{"formula": "HfPtSSe3", "sg": "Pm, #6", "case": "2D sheet, 1-layer slab", "xc": "DFT-LDA", "effective mass of electrons [m_0]": 0.41}
{"formula": "BiSbSe2Te", "sg": "R3m, #160", "xc": "DFT (PBEsol)", "remark": "doubtful: the gap is so narrow that the bands may be inverted", "effective mass of electrons [m_0]": 0.11}
{"formula": "Br8HfZr", "sg": "P2, #3", "xc": "optB88-vdW", "remark": "doubtful", "effective mass of electrons [m_0]": 5.06}
{"formula": "Sc2GaN3", "sg": "I4/mmm", "xc": "revTPSS", "effective mass of electrons [m_0]": 0.25}
{"formula": "O8PbSiZr2", "sg": "I-4m2, #119", "xc": "mBJ", "remark": "doubtful", "effective mass of electrons [m_0]": 1.20}
{"formula": "S3SeW2", "sg": "Cm, #8", "case": "2D sheet, 1-layer slab", "xc": "PBE+D3(BJ)", "remark": "doubtful", "effective mass of electrons [m_0]": 0.42}
{"formula": "CdMgO6Sn2", "sg": "Cm, #8", "xc": "DFT-LDA", "effective mass of electrons [m_0]": 0.22}
{"formula": "Ge2S5SbSc", "sg": "P3m1, #156", "xc": "rVV10", "remark": "doubtful", "effective mass of electrons [m_0]": 0.74}
{"formula": "Al3InO6", "sg": "R3, #146", "xc": "DFT (PBE)", "effective mass of electrons [m_0]": 0.38}
{"formula": "tungsten disulphide (WS2)", "sg": "P63/mmc, #194", "case": "2D sheet, 2 layers thick", "xc": "LDA (VWN)", "effective mass of electrons [m_0]": 0.59}
{"formula": "Ti4N4Cl3Br", "sg": "Fmm2", "xc": "PBE+D3(BJ)", "remark": "doubtful", "effective mass of electrons [m_0]": 0.34}
{"formula": "Mg4S3Se2Zn", "sg": "Cm, #8", "xc": "DFT (PBEsol)", "effective mass of electrons [m_0]": 0.21}
{"formula": "AuIrSn2Zr2", "sg": "R3m, #160", "xc": "DFT (PBE)", "effective mass of electrons [m_0]": 0.62}
{"formula": "Na6ZnSe3S", "sg": "P63mc", "xc": "r2SCAN meta-GGA", "effective mass of electrons [m_0]": 0.25}
{"formula": "ZrSiC2", "sg": "R3m", "xc": "DFT-LDA", "effective mass of electrons [m_0]": 0.48}
{"formula": "Cl2CsK", "sg": "Cmcm, #63", "xc": "r2SCAN meta-GGA", "effective mass of electrons [m_0]": 0.46}
{"formula": "Sc2Ge2S5", "sg": "P-3m1", "xc": "DFT-LDA", "effective mass of electrons [m_0]": 0.36}
{"formula": "BiGeSbSe4", "sg": "R3m, #160", "xc": "rev-vdW-DF2", "remark": "doubtful", "effective mass of electrons [m_0]": 0.18}
{"formula": "As3Ga4In2P3", "sg": "Cm, #8", "xc": "DFT-LDA", "effective mass of electrons [m_0]": 0.05}
{"formula": "AgAl2CuS2Se2", "sg": "P1, #1", "xc": "DFT (PBE)", "effective mass of electrons [m_0]": 0.16}
{"formula": "Li2NbVF6", "sg": "R3", "xc": "DFT (PBEsol)", "remark": "doubtful", "effective mass of electrons [m_0]": 2.72}
{"formula": "antimony(III) selenide (Sb2Se3)", "sg": "Pnma, #62", "xc": "DFT-LDA", "remark": "doubtful: the k-points may have missed a band edge, or a crossing of bands", "effective mass of electrons [m_0]": 0.48, "experiment": "electron mass = 2.2 m_e"}
{"formula": "Al2F9Ga", "sg": "P-3m1, #164", "xc": "DFT (PBEsol)", "effective mass of electrons [m_0]": 0.56}
{"formula": "Ge2Mg4O12SiSn", "sg": "P1, #1", "xc": "DFT (PBE)", "effective mass of electrons [m_0]": 0.28}
{"formula": "Al3As2P", "sg": "I-4m2", "xc": "DFT (PBEsol)", "remark": "doubtful", "effective mass of electrons [m_0]": 0.32}
{"formula": "AgCl6CsInK", "sg": "F-43m, #216", "xc": "WC", "effective mass of electrons [m_0]": 0.26}
{"formula": "AlInSc2O6", "sg": "Cm", "xc": "DFT (PBE)", "effective mass of electrons [m_0]": 0.48}
{"formula": "HfO6Sr2Ti", "sg": "I4/m, #87", "xc": "DFT (PBE)", "remark": "doubtful", "effective mass of electrons [m_0]": 0.81}
{"formula": "rock salt cadmium(II) sulfide", "sg": "Fm-3m, #225", "xc": "DFT (PBE)", "remark": "doubtful: the gap is so narrow that the bands may be inverted", "effective mass of electrons [m_0]": 0.21, "experiment": "CdS (phase not stated): electron mass = 0.2 m_e (isotropic)"}
{"formula": "AlIn3O10P2", "sg": "P1, #1", "xc": "r2SCAN meta-GGA", "remark": "doubtful", "effective mass of electrons [m_0]": 1.08}
{"formula": "Cl2H4LiNaO2", "sg": "Cmcm, #63", "xc": "DFT (PBE)", "effective mass of electrons [m_0]": 0.47}
{"formula": "InO3Sc", "sg": "Pna21, #33", "xc": "DFT (PBEsol)", "effective mass of electrons [m_0]": 0.37}